Calculated properties

B1 hafnium(III) nitride, single silicon impurity atom; DFT (r2SCAN); heat of solution of Si 2.62 eV; heat of solution of Si at saturation 3.81 eV; change of volume by one atom of Si 13.8 Å³
MnCo4Ge6 (space group I-42m), single silicon impurity atom; DFT (r2SCAN); heat of solution of Si -0.41 eV; heat of solution of Si at saturation 0.47 eV; change of volume by one atom of Si -3.0 Å³
Ta5NbC4 (space group C2/m), single silicon impurity atom; DFT (r2SCAN); heat of solution of Si 2.73 eV; heat of solution of Si at saturation 3.71 eV; change of volume by one atom of Si -0.9 Å³